First-principles data

formula & method & remark & Gibbs energy of reaction at 700 K and 1 bar [kJ/mol] \\
\hline
the gas-phase reaction InMe2(OiPr) + H2O → InMe(OH)(OiPr) + CH4 & ωB97M-V//PBE0-D3(BJ) & not checked against measurements & -37 \\
gas-phase reaction Ca(C5Me5)2 → Ca(C5Me5) + C5Me5 & ωB97M-V//PBE0-D3(BJ) & not checked against measurements & 230 \\
gas-phase reaction Ru(CO)4(PH3) → Ru(CO)4 + PH3 & ωB97M-V//PBE0-D3(BJ) & this method missed its lab check & 10 \\
the gas-phase reaction [In(NMe2)3]2 → 2 In(NMe2)3 & ωB97M-V//PBE0-D3(BJ) & not checked against measurements & 61 \\